compound	space group	system	method	total magnetization of the cell [Bohr magnetons]	largest local spin magnetic moment μ<sub>spin</sub> [Bohr magnetons]
rhombohedral MnTiF<sub>6</sub>	R-3, rhombohedral	Ti<sub>i</sub><sup>0</sup>, 32 atoms/cell	GAM	24	4.611